Crystal  Symmetry  System  Method  Remark  Result
Ag1 Au1 Mg1 Y1  F-43m  -  DFT-HSE06  -  formation energy per atom -0.6 eV/atom
Al1 O6 Pb2 Ta1  Fm-3m  -  GAM  -  bulk modulus B 162 GPa
Ir1 Ni1 W2  P4/mmm  -  TM  -  density of electronic states g(E) within roughly 0.2 eV on either side of the Fermi level 0.583 states/eV per atom; average Fermi velocity 4.481 10⁵ m/s
Y4Zr2CN5  C2/m  -  PET-OMat-S (machine-learned potential)  -  volume per atom 14 Å3/atom
SrZn2F6  P-31m  +2% uniaxial strain along [1-100]  DFT-r2SCAN  without LO-TO splitting  top zone-centre optical mode 448 cm^-1
Al4 S1 Sb4 Zn1  R3m  -  PET-OMat-S (machine-learned potential)  -  frequency of the lowest Γ-point optical mode (negative values denote imaginary frequencies) 36.28 cm^-1
Ni1 Ru5  P-6m2  at a pressure of 20 GPa  r²SCAN-L  -  density of electronic states g(E) within roughly 0.2 eV on either side of the Fermi level 0.922 states/eV per atom
Ca2SbPtN2  Pmmm  -  DFT-PBEsol  -  volume per atom 18 Å3/atom
Co1 Ni1 Sc2 Zn2 Zr2  I4mm  at a pressure of 2 GPa  PET-OMat-S (machine-learned potential)  without LO-TO splitting  top zone-centre optical mode 251 cm^-1
Li2 O4 Rb2 Sn1  C2/m  -  DD-RSH-CAM  -  calculated VBM–CBM gap 6.2 eV
Mo2 Te8 Ti1 W1  Pmm2  -  r²SCAN+rVV10  doubtful: the cell's symmetry or starting geometry may have kept it from a lower structure; without LO-TO splitting  top zone-centre optical mode 287 cm^-1
Cs1 H6 Ru1 Y1  F-43m  -  PBE0  without LO-TO splitting  top zone-centre optical mode 1747 cm^-1
Ge2 In1 La1  P-3m1  -  DFT-PBEsol  -  formation energy per atom -0.5 eV/atom
ScZrRh2  P4/mmm  -  DFT-HSE06  without LO-TO splitting  top zone-centre optical mode 277 cm^-1
Ga5AlSb4As2  P3m1  -  DFT-HSE06  -  formation energy per atom -0.2 eV/atom
Ga1 La1 Si2  P-3m1  -  DFT-PBEsol  -  formation energy per atom -0.5 eV/atom